{"compound": "cubic Cu3AsS4", "space_group": "P-43m", "system": "Mn-on-Cu substitution (Mn_Cu), 1 out of 12", "method": "DFT-HSE06", "net spin moment of the cell [μB]": 4.948, "largest spin moment on one atom [μB]": 4.341}
{"compound": "rhombohedral CdHg3Se2Te2", "space_group": "R3m", "system": "(11-20)-oriented surface, 4.5 Å thick film", "method": "HSE12", "calculated band gap [eV]": 2.3}
{"compound": "monoclinic AgAs2", "space_group": "P21/c", "system": "(0 0 1)-oriented surface, 7.7 Å thick film", "method": "DFT-PBEsol", "surface energy [J/m2]": 0.8}
{"compound": "scheelite-type zirconium germanate", "system": "(1 0 1)-oriented surface, 4.4 Å thick film", "method": "DFT-r2SCAN", "calculated smallest direct gap [eV]": 3.917}
{"compound": "rhombohedral HfTeH2", "space_group": "R3m", "system": "(11-20)-oriented surface, 5.3 Å thick film", "method": "MS0", "electron affinity [eV]": 4.0}
{"compound": "tetragonal MnAu3", "space_group": "I4/mmm", "method": "DFT-PBEsol", "density of states within about 0.2 eV of the Fermi level [states/eV per atom]": 0.402, "mean Fermi velocity [10⁵ m/s]": 6.995, "spin polarisation near the Fermi level [%]": -25.58, "shear modulus (Hill average) [GPa]": 33.80, "Young's modulus (Hill average) [GPa]": 94.69, "elastic constant C11 [GPa]": 185.9}
{"compound": "triclinic InAlGaAs2Sb", "space_group": "P1", "method": "DFT-PBEsol", "remark": "doubtful: it relaxed to a cell whose proportions differ from the given one's by over 8%", "energy of formation [eV/atom]": -0.2}
{"compound": "Ga4BAs3Sb2", "space_group": "Cm", "system": "neutral Ga vacancy (site 2 of 4), 30-atom cell", "method": "DFT-HSE06", "calculated widest gap near the Fermi level [eV]": 0.727, "calculated gap between filled and empty levels [eV]": 0.000}
{"compound": "monoclinic NbSeBr3", "space_group": "P2/c", "system": "neutral Nb self-interstitial (Nb_i), simulation box of 40 atoms", "method": "DFT-PBEsol", "remark": "doubtful", "calculated widest gap near the Fermi level [eV]": 0.227}
{"compound": "tetragonal CaY2In9", "space_group": "P4/mmm", "system": "neutral O in an interstitial position (O_i), 24-atom cell, chemical potentials of the pure elements", "method": "MACE-MPA-0 (machine-learned potential)", "defect formation energy [eV]": -2.9}
{"compound": "Li2TeI6", "system": "neutral Li-on-Te antisite in a sheet, 63-atom cell", "method": "DFT-r2SCAN", "work function [eV]": 6.4}
{"compound": "monoclinic LaLuW3O12", "space_group": "Cc", "method": "DFT-r2SCAN", "energy of formation [eV/atom]": -2.8}
{"compound": "Ge3SiC", "space_group": "C2/m", "system": "B substituting for C, 1 in 6", "method": "DFT-HSE06", "density of states within about 0.4 eV of the Fermi level [states/eV per atom]": 0.100}
{"compound": "monoclinic Ca4Zn2Cd2AsP3", "space_group": "Pm", "method": "DFT-HSE06", "calculated band gap [eV]": 1.3}
{"compound": "tetragonal Mg4GaSn5", "space_group": "P4/mmm", "system": "(1 1 0)-oriented surface, 4.7 Å thick film", "method": "r²SCAN+D3(BJ)-ATM", "density of states within about 0.2 eV of the Fermi level [states/eV per atom]": 0.381}
{"compound": "monoclinic Zr4Zn2In5", "space_group": "P2/m", "method": "DFT-PBEsol", "bulk modulus [GPa]": 101}
{"compound": "tetragonal La2FeAlO6", "space_group": "I4/m", "system": "Zn-on-Fe substitution (Zn_Fe), 1 out of 4", "method": "AM05+U", "remark": "not the ground state", "net spin moment of the cell [μB]": 14, "largest spin moment on one atom [μB]": 4.235}
{"compound": "trigonal SrCaSi4", "space_group": "P-3m1", "method": "M06-SX", "density of states within about 0.4 eV of the Fermi level [states/eV per atom]": 0.130}
{"compound": "rutile stannic oxide", "space_group": "P42/mnm", "system": "Mo-on-Sn substitution (Mo_Sn), 1 out of 8", "method": "mBEEF", "net spin moment of the cell [μB]": 1.994, "largest spin moment on one atom [μB]": 1.701}
{"compound": "orthorhombic BaCaSi", "space_group": "Pnma", "system": "(1 0 0)-oriented surface, 4.2 Å thick film", "method": "HISS+SOC", "electron affinity [eV]": 1.8}
{"compound": "monoclinic Sc6Ru5Fe", "space_group": "C2/m", "system": "Os-on-Ru substitution (Os_Ru) (site 1 of 3), 1 out of 10", "method": "DFT-r2SCAN", "remark": "doubtful: the cells may be in different spin or electronic states, so their differences needn't come from the stated change", "lattice constant a [Å]": 7.869, "lattice constant b [Å]": 13.62, "lattice constant c [Å]": 4.489}
{"compound": "monoclinic ScMnCo2C", "space_group": "P2/m", "system": "Fe-on-Co substitution (Fe_Co), 1 out of 12", "method": "DFT-HSE06", "remark": "doubtful: it includes the strain energy of another functional's geometry", "substitution energy [eV]": 0.6}
{"compound": "NiAs-type scandium monotelluride", "space_group": "P63/mmc", "system": "(11-20)-oriented surface, 10.1 Å thick film", "method": "DFT-PBEsol", "surface energy [J/m2]": 0.8}
{"compound": "monoclinic AuSbTe", "space_group": "C2/c", "system": "(1 1 0)-oriented surface, 8.4 Å thick film", "method": "vdW-DF2", "remark": "doubtful: it includes the strain energy of another functional's geometry", "surface energy [J/m2]": 0.2}